{"formula": "a-In–Ga–Zn–O with cation ratio In:Ga:Zn = 1:2:1", "case": "O atom (bonded to 1 In, 1 Ga and 1 Zn at 1.81 to 2.12 Å), quenched sample no. 1, free of defects", "xc": "r2SCAN with semicore states", "remark": "such values missed their lab check; a learned potential made the glass", "quadrupole coupling C_Q of ¹⁷O [MHz]": 5.15}
{"formula": "a-In–Ga–Zn–O with cation ratio In:Ga:Zn = 5:1:6", "case": "O atom (bonded to 1 In, 2 Ga and 1 Zn; 2.87 Å from the defect) at an O vacancy holding one H (charge +1; as H on metal; the missing O was bonded to 1 In, 1 Ga and 1 Zn; nearest metals Ga at 1.8 Å, Zn at 2.0 Å, In at 2.5 Å, Zn at 3.3 Å and In at 3.8 Å)", "xc": "r2SCAN", "remark": "such values missed their lab check; a learned potential made the glass", "quadrupole coupling C_Q of ¹⁷O [MHz]": 2.84, "field-gradient asymmetry η": 0.54}